Task: estimate the r²SCAN result for LaAu2Ga2 (P4/nmm, no. 129).
Answer: plasma energy 4.90 eV, Fermi velocity v_F (rms) 6.00 ×10⁵ m/s, figure of merit ρ_0λ 13.2 ×10⁻¹⁶ Ω m², smallest principal plasma frequency 3.79 eV, plasma frequency along the direction where it is highest 5.38 eV and figure of merit ρλ along the optimal transport axis 11.1 ×10⁻¹⁶ Ω m²

Task: estimate the r2SCAN+U result for CdCrF6 (R-3, no. 148).
Answer: hole eff. mass (ab plane) 7.4 m_0 and hole effective mass along the c axis 13 m_0